At the r²SCAN ΔSCF on r²SCAN+rVV10 geometries level, a surface Si atom (bonded to 4 O; 2.9 Å below the surface's top heavy atom; one of 4 alike) of α-cristobalite SiO2(101) with 4.9 single silanols per nm² (remark: its lab check passed, but had no case like this) shows a core-level Si 2p3/2 binding energy (from the vacuum level, calibrated to one measured line) of 108.63 eV.
At the r²SCAN on PBEsol geometries level, WSi$_{2}$ with an amorphous structure (melted and then quenched) (remark: not fully relaxed; a learned potential made the glass) shows a rough share of the projected density of states at the Fermi level (on W) of 82 % and a rough share of the projected density of states at the Fermi level (on Si) of 18 %.
At the transition-state theory on r²SCAN+rVV10 level, the reaction TiCl4 → TiCl3* + Cl* at a full inhibitor layer of acetylacetone (enol) (bound by Hacac → C5H7O2* + ½ H2; 2.5 per nm²), less one molecule per cell, on bare Ru(0001) (1.57 nm² cell, gas at 10 Pa) (remark: not checked against measurements; from a constrained structure, not a true saddle; other bonds change too; with estimated vibrations) shows a log10 of the reverse rate constant in s⁻¹ (250 °C) of 12.2 and a log10 of the reaction probability per collision (250 °C) of 0.0.
According to LAK on r²SCAN geometries, an In atom (neighbours O at 2.11, 2.14, 2.16, 2.17 and 2.30 Å; nearest metal Zn at 3.02 Å; 2.6 Å from the defect) at an O vacancy (charge +1; the missing O was bonded to 1 In and 3 Zn; nearest metals Zn at 1.9 Å, Zn at 2.0 Å, Zn at 2.4 Å, In at 2.6 Å and Zn at 3.1 Å) in amorphous In-Zn oxide (In:Zn = 1:3) (remark: a learned potential made the glass; it may ionize in a larger cell; this form is never the stable one in HSE06) has a net s spin on the atom (in its PAW sphere) of 0.003 electrons, a net p spin on the atom (in its PAW sphere) of 0.000 electrons and a net d spin on the atom (in its PAW sphere) of 0.002 electrons.